Computed values

IrPtSn2 (space group P-3m1, No. 164)
functional: r²SCAN
states at the Fermi level per eV per atom of its element (Ir 5d): 0.42
states at the Fermi level per eV per atom of its element (Pt 5d): 0.20
states at the Fermi level per eV per atom of its element (Sn 5s): 0.055
states at the Fermi level per eV per atom of its element (Sn 5p): 0.32

MgNiSb (space group Pnma, No. 62)
functional: r²SCAN
states at the Fermi level per eV per atom of its element (Ni 3d): 0.69
states at the Fermi level per eV per atom of its element (Sb 5s): 0.030
states at the Fermi level per eV per atom of its element (Sb 5p): 0.50

Y4MgRu2Ag (space group R-3m)
functional: r²SCAN
states at the Fermi level per eV per atom of its element (Y 4d): 0.71
states at the Fermi level per eV per atom of its element (Ru 4d): 0.42
states at the Fermi level per eV per atom of its element (Ag 4d): 0.093

Mg2Rh (space group Pnma, No. 62)
functional: r²SCAN
states at the Fermi level per eV per atom of its element (Rh 4d): 0.42

SrAg3S3 (space group R-3, No. 148)
functional: r²SCAN
states at the Fermi level per eV per atom of its element (Ag 4d): 0.48
states at the Fermi level per eV per atom of its element (Sr 4d): 0.13
states at the Fermi level per eV per atom of its element (S 3p): 1.11

FeNiPd4 (space group C2/m, No. 12)
functional: r²SCAN
states at the Fermi level per eV per atom of its element (Fe 3d): 0.73
states at the Fermi level per eV per atom of its element (Ni 3d): 1.07
states at the Fermi level per eV per atom of its element (Pd 4d): 0.54

BaCa2Pt (space group Cmcm, No. 63)
functional: r²SCAN
states at the Fermi level per eV per atom of its element (Ba 5d): 0.76
states at the Fermi level per eV per atom of its element (Ca 3d): 0.30
states at the Fermi level per eV per atom of its element (Pt 5d): 0.068

YPdIn2 (space group Cmcm, No. 63)
functional: r²SCAN
states at the Fermi level per eV per atom of its element (Y 4d): 0.74
states at the Fermi level per eV per atom of its element (Pd 4d): 0.12
states at the Fermi level per eV per atom of its element (In 5s): 0.030
states at the Fermi level per eV per atom of its element (In 5p): 0.28

Ti2IrPt5 (space group Pbam, No. 55)
functional: r²SCAN
states at the Fermi level per eV per atom of its element (Ti 3d): 0.24
states at the Fermi level per eV per atom of its element (Ir 5d): 0.65
states at the Fermi level per eV per atom of its element (Pt 5d): 0.45

MgCoB (space group P4/nmm)
functional: r²SCAN
states at the Fermi level per eV per atom of its element (Co 3d): 0.30
states at the Fermi level per eV per atom of its element (B 2p): 0.19

MgAg2Zn9 (space group P6/mmm, No. 191)
functional: r²SCAN
states at the Fermi level per eV per atom of its element (Ag 4d): 0.026
states at the Fermi level per eV per atom of its element (Zn 3d): 0.004

Y6NSe3S2 (space group C2/m)
functional: r²SCAN
states at the Fermi level per eV per atom of its element (Y 4d): 0.52
states at the Fermi level per eV per atom of its element (N 2p): 0.047
states at the Fermi level per eV per atom of its element (Se 4p): 0.064
states at the Fermi level per eV per atom of its element (S 3p): 0.044

TiMn6Si6 (space group P6/mmm)
functional: r²SCAN
states at the Fermi level per eV per atom of its element (Ti 3d): 1.01
states at the Fermi level per eV per atom of its element (Mn 3d): 0.35
states at the Fermi level per eV per atom of its element (Si 3p): 0.084

Ca3BiTe4 (space group I4/mmm)
functional: r²SCAN+rVV10
states at the Fermi level per eV per atom of its element (Ca 3d): 0.006
states at the Fermi level per eV per atom of its element (Bi 6s): 0.009
states at the Fermi level per eV per atom of its element (Bi 6p): 0.51
states at the Fermi level per eV per atom of its element (Te 5s): 0.008
states at the Fermi level per eV per atom of its element (Te 5p): 0.043

FePtO4 (space group I41md, No. 109)
functional: r²SCAN+U
states at the Fermi level per eV per atom of its element (Fe 3d): 0.12
states at the Fermi level per eV per atom of its element (Pt 5d): 0.31
states at the Fermi level per eV per atom of its element (O 2p): 0.22

Rh4Ir (space group I4/m)
functional: r²SCAN
states at the Fermi level per eV per atom of its element (Rh 4d): 1.19
states at the Fermi level per eV per atom of its element (Ir 5d): 0.93

Sc2Co5SiB2 (space group P4/mbm, No. 127)
functional: r²SCAN
states at the Fermi level per eV per atom of its element (Sc 3d): 0.14
states at the Fermi level per eV per atom of its element (Co 3d): 0.32
states at the Fermi level per eV per atom of its element (Si 3p): 0.12
states at the Fermi level per eV per atom of its element (B 2p): 0.085

TiNi14Zn (space group P4/mmm)
functional: r²SCAN
states at the Fermi level per eV per atom of its element (Ti 3d): 0.54
states at the Fermi level per eV per atom of its element (Ni 3d): 1.08
states at the Fermi level per eV per atom of its element (Zn 3d): 0.017

La2ZrIr3Ge4 (space group P-4m2, No. 115)
functional: r²SCAN
states at the Fermi level per eV per atom of its element (La 5d): 0.51
states at the Fermi level per eV per atom of its element (La 4f): 0.11
states at the Fermi level per eV per atom of its element (Zr 4d): 0.74
states at the Fermi level per eV per atom of its element (Ir 5d): 0.61
states at the Fermi level per eV per atom of its element (Ge 4s): 0.045
states at the Fermi level per eV per atom of its element (Ge 4p): 0.36

LaCuGe3 (space group Cmmm, No. 65)
functional: r²SCAN
states at the Fermi level per eV per atom of its element (La 5d): 0.35
states at the Fermi level per eV per atom of its element (La 4f): 0.11
states at the Fermi level per eV per atom of its element (Cu 3d): 0.091
states at the Fermi level per eV per atom of its element (Ge 4s): 0.053
states at the Fermi level per eV per atom of its element (Ge 4p): 0.24

Zr2Pd9Sn (space group P4/mmm, No. 123)
functional: r²SCAN
states at the Fermi level per eV per atom of its element (Zr 4d): 0.20
states at the Fermi level per eV per atom of its element (Pd 4d): 0.067
states at the Fermi level per eV per atom of its element (Sn 5s): 0.025
states at the Fermi level per eV per atom of its element (Sn 5p): 0.48

BaAgAuGa2 (space group Imm2, No. 44)
functional: r²SCAN
states at the Fermi level per eV per atom of its element (Ba 5d): 0.42
states at the Fermi level per eV per atom of its element (Ag 4d): 0.059
states at the Fermi level per eV per atom of its element (Au 5d): 0.071
states at the Fermi level per eV per atom of its element (Ga 4s): 0.050
states at the Fermi level per eV per atom of its element (Ga 4p): 0.43

Ca2MnPt4Si3 (space group P-4m2, No. 115)
functional: r²SCAN
states at the Fermi level per eV per atom of its element (Ca 3d): 0.31
states at the Fermi level per eV per atom of its element (Mn 3d): 0.21
states at the Fermi level per eV per atom of its element (Pt 5d): 0.27
states at the Fermi level per eV per atom of its element (Si 3p): 0.45

Sr2Pd4Zn5 (space group Fmmm, No. 69)
functional: r²SCAN
states at the Fermi level per eV per atom of its element (Sr 4d): 0.43
states at the Fermi level per eV per atom of its element (Pd 4d): 0.11
states at the Fermi level per eV per atom of its element (Zn 3d): 0.006

MnNiZn2 (space group I4/mmm, No. 139)
functional: r²SCAN
states at the Fermi level per eV per atom of its element (Mn 3d): 0.62
states at the Fermi level per eV per atom of its element (Ni 3d): 0.42
states at the Fermi level per eV per atom of its element (Zn 3d): 0.008

ScCoC2 (space group P4/nmm, No. 129)
functional: r²SCAN
states at the Fermi level per eV per atom of its element (Sc 3d): 0.10
states at the Fermi level per eV per atom of its element (Co 3d): 0.24
states at the Fermi level per eV per atom of its element (C 2p): 0.049

Am2O2Br (space group C2/m)
functional: r²SCAN
states at the Fermi level per eV per atom of its element (Am 6d): 0.062
states at the Fermi level per eV per atom of its element (Am 5f): 1.13
states at the Fermi level per eV per atom of its element (O 2p): 0.072
states at the Fermi level per eV per atom of its element (Br 4p): 0.026

HfCrGe (space group Pnma, No. 62)
functional: r²SCAN
states at the Fermi level per eV per atom of its element (Hf 5d): 0.72
states at the Fermi level per eV per atom of its element (Cr 3d): 0.66
states at the Fermi level per eV per atom of its element (Ge 4s): 0.013
states at the Fermi level per eV per atom of its element (Ge 4p): 0.16

SrHfSb2 (space group R-3m)
functional: r²SCAN+rVV10
states at the Fermi level per eV per atom of its element (Sr 4d): 0.13
states at the Fermi level per eV per atom of its element (Hf 5d): 0.28
states at the Fermi level per eV per atom of its element (Sb 5s): 0.002
states at the Fermi level per eV per atom of its element (Sb 5p): 0.12

Ca2NiIrSn4 (space group Amm2, No. 38)
functional: r²SCAN
states at the Fermi level per eV per atom of its element (Ca 3d): 0.24
states at the Fermi level per eV per atom of its element (Ni 3d): 0.42
states at the Fermi level per eV per atom of its element (Ir 5d): 0.44
states at the Fermi level per eV per atom of its element (Sn 5s): 0.076
states at the Fermi level per eV per atom of its element (Sn 5p): 0.28

Y4Au3Si (space group Pmm2, No. 25)
functional: r²SCAN
states at the Fermi level per eV per atom of its element (Y 4d): 0.73
states at the Fermi level per eV per atom of its element (Au 5d): 0.044
states at the Fermi level per eV per atom of its element (Si 3p): 0.23

Y2Pd6Si (space group Fm-3m)
functional: r²SCAN
states at the Fermi level per eV per atom of its element (Y 4d): 0.23
states at the Fermi level per eV per atom of its element (Pd 4d): 0.25
states at the Fermi level per eV per atom of its element (Si 3p): 0.63